r²SCAN predicts that the B_Al-Y_Al associate in aluminum nitride (q = 0) has a net atomic charge from Bader analysis for one N atom 1.1 Å from the center of the defect of -2.27 e, a net atomic charge from Bader analysis for one N atom 2.1 Å from the center of the defect of -2.28 e, an average Bader charge of 2 Al atoms 2.6 Å from the defect center of 2.39 e, an average Bader charge of 2 N atoms 2.6 Å from the defect center of -2.35 e, an average Bader charge of 2 N atoms 3.0 Å from the defect center of -2.27 e and an average Bader charge of 2 Al atoms 3.0 Å from the defect center of 2.39 e.